Task: estimate the revM11 result for Ga₂Al₂PAs₃ (Cm, monoclinic).
Answer: theoretical widest gap near the Fermi level 6.341 eV and theoretical gap between filled and empty levels 6.341 eV